First-principles data

At the TASK on r2SCAN geometries level, SiGe (F-43m) with V on 3.12% of the Ge sites (7.3×10²⁰ cm⁻³) (ordered alloy, periodic array of neutral dopants, at the undoped r2SCAN lattice, no spin-orbit coupling) (remark: not checked against measurements) shows an energy of the conduction valley at L relative to the band edge (undoped host) of 0.541 eV. At the HSE06 on r2SCAN geometries level, GaAs (space group F-43m) doped with 6.9×10²⁰ cm⁻³ B occupying 3.12% of the Ga sublattice (periodic array of neutral dopants, at the undoped r2SCAN lattice, no spin-orbit coupling) (remark: not checked against measurements) shows an energy of the conduction valley at L relative to the band edge (undoped host) of 0.411 eV and a change on doping in the energy of the conduction valley at L relative to the band edge of 0.052 eV. At the TASK on r2SCAN geometries level, ZnTe (space group F-43m) doped with 5.6×10²⁰ cm⁻³ Al occupying 3.12% of the Zn sublattice (periodic array of neutral dopants, at the undoped r2SCAN+rVV10 lattice, no spin-orbit coupling) (remark: not checked against measurements) shows an energy of the conduction valley at L relative to the band edge (undoped host) of 0.259 eV and a change on doping in the energy of the conduction valley at L relative to the band edge of -0.011 eV. According to TASK on r2SCAN geometries, ZnTe (space group F-43m) doped with 5.6×10²⁰ cm⁻³ In occupying 3.12% of the Zn sublattice (periodic array of neutral dopants, at the undoped r2SCAN+rVV10 lattice, no spin-orbit coupling) (remark: not checked against measurements) has an energy of the conduction valley at L relative to the band edge (undoped host) of 0.259 eV. According to r²SCAN, SiGe (space group F-43m) doped with 3.7×10²⁰ cm⁻³ Mn occupying 1.56% of the Si sublattice (ordered alloy, periodic array of neutral dopants, at the undoped r2SCAN lattice, no spin-orbit coupling) (remark: not checked against measurements; its carriers are neither clearly free nor bound) has an energy of the conduction valley at L relative to the band edge (undoped host) of 0.421 eV and a change on doping in the energy of the conduction valley at L relative to the band edge of 0.001 eV. According to r²SCAN, SiGe (space group F-43m) doped with 7.3×10²⁰ cm⁻³ S occupying 3.12% of the Ge sublattice (ordered alloy, periodic array of neutral dopants, at the undoped r2SCAN lattice, site symmetry -43m, no spin-orbit coupling) (remark: not checked against measurements; another form is close in energy, and other methods may prefer it; its carriers are neither clearly free nor bound) has an energy of the conduction valley at L relative to the band edge (undoped host) of 0.421 eV. According to TASK on r2SCAN geometries, AlSb (F-43m) with Be on 6.25% of the Al sites (1.1×10²¹ cm⁻³) (periodic array of neutral dopants, at the undoped r2SCAN+rVV10 lattice, no spin-orbit coupling) (remark: not checked against measurements) has an energy of the conduction valley at L relative to the band edge (undoped host) of 0.373 eV, a change on doping in the energy of the conduction valley at L relative to the band edge of -0.015 eV, an energy of the conduction valley at Γ relative to the band edge (undoped host) of 0.956 eV and a change on doping in the energy of the conduction valley at Γ relative to the band edge of -0.038 eV. According to r²SCAN, SiGe (space group F-43m) doped with 7.3×10²⁰ cm⁻³ O occupying 3.12% of the Si sublattice (ordered alloy, periodic array of neutral dopants, at the undoped r2SCAN lattice, site symmetry 3m, no spin-orbit coupling) (remark: not checked against measurements; another form is close in energy, and other methods may prefer it) has an energy of the conduction valley at L relative to the band edge (undoped host) of 0.421 eV and a change on doping in the energy of the conduction valley at L relative to the band edge of -0.012 eV. According to HSE06 on r2SCAN geometries, F-43m GaAs with [Ca_Ga] = 1.4×10²¹ cm⁻³ (6.25% of Ga sites) (periodic array of neutral dopants, at the undoped r2SCAN lattice, no spin-orbit coupling) (remark: not checked against measurements) has an energy of the conduction valley at L relative to the band edge (undoped host) of 0.414 eV and a change on doping in the energy of the conduction valley at L relative to the band edge of -0.041 eV.